Calculated properties

compound  space group  method  HSE06 birefringence  HSE06 refractive index
Ba2Ti11O24  P1  HSE06, on the structure from r2SCAN+rVV10, of the electrons alone, at long wavelengths  0.203  2.189